Computed values

Task: estimate the r2SCAN result for tetragonal Ba2AuScO4 (#123).
Answer: elastic stiffness C11 173 GPa, elastic stiffness C12 54.7 GPa, elastic stiffness C13 50.3 GPa, elastic stiffness C33 224 GPa, elastic stiffness C44 14.5 GPa and elastic stiffness C66 59.8 GPa

Task: estimate the r²SCAN+rVV10 result for C13H12BrF3O2 (P21).
Answer: mean Bader charge on carbon atoms 0.24 e, mean Bader charge on hydrogen atoms 0.12 e, mean Bader charge on oxygen atoms -1.18 e, mean Bader charge on bromine atoms -0.07 e and mean Bader charge on fluorine atoms -0.68 e

Task: estimate the r2SCAN result for orthorhombic YMoGe (#62).
Answer: principal component of the electric field gradient at the yttrium site 2.54 ×10²¹ V/m², η of the EFG at Y 0.71, principal component of the electric field gradient at the molybdenum site 5.38 ×10²¹ V/m², η of the EFG at Mo 0.95, unsigned quadrupole coupling constant (QCC) of Mo 2.86 MHz and highest Mo NQR frequency 0.764 MHz

Q: What does r2SCAN give for monoclinic PdIn8Sn2 (#12)?
A: The Pd 4d partial density of states at the Fermi level per eV per Pd atom is 0.20, the In 5s partial density of states at the Fermi level per eV per In atom is 0.12, the In 5p partial density of states at the Fermi level per eV per In atom is 0.28, the Sn 5s partial density of states at the Fermi level per eV per Sn atom is 0.075 and the Sn 5p partial density of states at the Fermi level per eV per Sn atom is 0.31.

Q: What does r²SCAN+rVV10 give for monoclinic SrCaSb2As2 (#6)?
A: The principal component of the electric field gradient at the strontium site is -0.75 ×10²¹ V/m², the η of the EFG at Sr is 0.67, the unsigned quadrupole coupling constant (QCC) of Sr is 5.57 MHz, the highest Sr NQR frequency is 0.893 MHz, the principal component of the electric field gradient at the calcium site is -0.44 ×10²¹ V/m² and the η of the EFG at Ca is 0.89.

Task: estimate the r²SCAN+rVV10 result for tetragonal CaSb3O4Br3 (#107).
Answer: mean Bader charge on calcium atoms 1.58 e, mean Bader charge on antimony atoms 1.87 e, mean Bader charge on oxygen atoms -1.31 e and mean Bader charge on bromine atoms -0.65 e

Task: estimate the r2SCAN result for hexagonal BaIn5 (#191).
Answer: ε1 at 633 nm -20 and absorptive part ε2 of the complex permittivity for 633 nm light 17

Q: What does r²SCAN+rVV10 give for monoclinic PaSnI6 (#12)?
A: The Pa–I nearest-neighbor distance is 3.01 Å and the Sn–I nearest-neighbor distance is 3.14 Å.

Q: What does r2SCAN give for HfMnRuRh (F-43m)?
A: The Rh 4d orbital occupancy per atom is 8.3 and the rhodium 4d band centre (filled states only, Fermi level at zero) is -2.88 eV.

Task: estimate the r2SCAN result for RuCuZn (P4/nmm).
Answer: Ru 4d orbital occupancy per atom 7.4, ruthenium 4d band centre (filled states only, Fermi level at zero) -2.94 eV, Cu 3d orbital occupancy per atom 9.8, copper 3d band centre (filled states only, Fermi level at zero) -3.14 eV, Zn 3d orbital occupancy per atom 10 and zinc 3d band centre (filled states only, Fermi level at zero) -7.44 eV

Task: estimate the r2SCAN result for monoclinic K3TlY2O6 (#12).
Answer: volume 15.9 Å^3/atom

Task: estimate the r2SCAN result for orthorhombic CaPd2Zn5 (#71).
Answer: density ρ 6.89 g/cm³